Formula	Symmetry	Method	Bulk modulus K [GPa]
Gd₄RhIn	F4̄3m, #216	GGA-PBEsol	63
CoNi₂Al₄	R3̄m, #166	MACE-MPA-0 (machine-learned potential)	148
PdNi₂B	Cmcm, #63	r²SCAN	226
Cs₃K₂LiBi₂	R3̄m, #166	GGA-PBEsol	11
Ba2As3P3	Cm	HSE	41
SrIr₂CuGa₄	R3̄m, #166	GGA-PBEsol	90
LaWN₂	C2/m, #12	PET-OMAD-S (machine-learned potential)	146
Sc₂Cr₂CSi₂	C2/m, #12	SevenNet-0 (machine-learned potential)	103
Ag₅BiTe₆	C2/m, #12	GGA-PBEsol	69
BaSrSbI	R3m, #160	SevenNet-0 (machine-learned potential)	31
InAl3As2Sb2	P3m1	MACE-MPA-0 (machine-learned potential)	53
Hf2NbGe	P4/mmm	MACE-MPA-0 (machine-learned potential)	148